Calculated properties

compound; system; method; remark; result
gaseous SnH2(OMe)2; name: dihydridodimethoxotin; G0W0@ωB97X-D3(BJ)//ωB97X-D3(BJ); -; ionization energy of occupied level 1, counted from the highest, degenerate levels grouped 10.3 eV
gaseous BaF; name: barium monofluoride; G0W0@ωB97X-D3(BJ)//ωB97X-D3(BJ); not checked against measurements; "ionization energy of occupied level 1, counted from the highest, degenerate levels grouped 4.9 eV; ionization energy of occupied level 2, counted from the highest, degenerate levels grouped 12.2 eV; ionization energy of occupied level 3, counted from the highest, degenerate levels grouped 12.4 eV; ionization energy of occupied level 4, counted from the highest, degenerate levels grouped 32.6 eV"
gaseous Nb(OEt)5; name: pentaethoxoniobium; G0W0@ωB97X-D3(BJ)//ωB97X-D3(BJ); not checked against measurements; "ionization energy of occupied level 1, counted from the highest, degenerate levels grouped 9.8 eV; ionization energy of occupied level 2, counted from the highest, degenerate levels grouped 10.0 eV; ionization energy of occupied level 3, counted from the highest, degenerate levels grouped 10.2 eV; ionization energy of occupied level 4, counted from the highest, degenerate levels grouped 10.6 eV; ionization energy of occupied level 5, counted from the highest, degenerate levels grouped 11.1 eV; ionization energy of occupied level 6, counted from the highest, degenerate levels grouped 11.3 eV"
gaseous ZnCp2; name: bis(cyclopentadienyl)zinc; G0W0@ωB97X-D3(BJ)//ωB97X-D3(BJ); -; ionization energy of occupied level 1, counted from the highest, degenerate levels grouped 7.8 eV
gaseous SnBrI2; name: bromodiiodotin; G0W0@ωB97X-D3(BJ)//ωB97X-D3(BJ); not checked against measurements; "ionization energy of occupied level 1, counted from the highest, degenerate levels grouped 8.7 eV; ionization energy of occupied level 2, counted from the highest, degenerate levels grouped 10.0 eV; ionization energy of occupied level 3, counted from the highest, degenerate levels grouped 10.2 eV; ionization energy of occupied level 4, counted from the highest, degenerate levels grouped 10.4 eV; ionization energy of occupied level 5, counted from the highest, degenerate levels grouped 10.6 eV; ionization energy of occupied level 6, counted from the highest, degenerate levels grouped 10.6 eV"
gaseous Ti(SiH3)(OMe)3; name: trimethoxo(silyl)titanium; G0W0@ωB97X-D3(BJ)//ωB97X-D3(BJ); not checked against measurements; "ionization energy of occupied level 1, counted from the highest, degenerate levels grouped 8.6 eV; ionization energy of occupied level 2, counted from the highest, degenerate levels grouped 10.6 eV; ionization energy of occupied level 3, counted from the highest, degenerate levels grouped 10.9 eV; ionization energy of occupied level 4, counted from the highest, degenerate levels grouped 11.5 eV; ionization energy of occupied level 5, counted from the highest, degenerate levels grouped 11.7 eV; ionization energy of occupied level 6, counted from the highest, degenerate levels grouped 15.4 eV"
gaseous SnH2F2; name: difluorodihydridotin; G0W0@ωB97X-D3(BJ)//ωB97X-D3(BJ); -; ionization energy of occupied level 1, counted from the highest, degenerate levels grouped 13.0 eV
gaseous LaBr2(NH2); name: amidodibromolanthanum; G0W0@ωB97X-D3(BJ)//ωB97X-D3(BJ); not checked against measurements; "ionization energy of occupied level 1, counted from the highest, degenerate levels grouped 9.8 eV; ionization energy of occupied level 2, counted from the highest, degenerate levels grouped 10.3 eV; ionization energy of occupied level 3, counted from the highest, degenerate levels grouped 10.5 eV; ionization energy of occupied level 4, counted from the highest, degenerate levels grouped 10.7 eV; ionization energy of occupied level 5, counted from the highest, degenerate levels grouped 11.2 eV; ionization energy of occupied level 6, counted from the highest, degenerate levels grouped 12.4 eV"